Calculations on the reaction Te-O + HF → Te-F + H-O of one molecule with one Te-O bond in amorphous TeO2 (at one 2.13 Å bond picked as typical, with the attacked Te bonded to 4 O, and the leaving O to 2 Te at an angle of 132° to the bond, in the product) with r2SCAN+rVV10 (remark: a learned potential made the glass; other bonds change too; the molecule splits at another bond first; the attacked bond doesn't fully break) yield a distance from the attacked Te to the leaving O of 2.60 Å, a distance from the attacked Te to the molecule's F of 2.16 Å, a distance from the molecule's F to the transferred H of 4.25 Å and a distance from the leaving O to the transferred H of 1.02 Å.